Calculated properties

Task: estimate the r2SCAN result for cubic intermetallic MgTiAu$_{2}$ [Fm$\bar{3}$m].
Answer: Ti 3d partial density of states at the Fermi level per eV per Ti atom 1.73 and Au 5d partial density of states at the Fermi level per eV per Au atom 0.12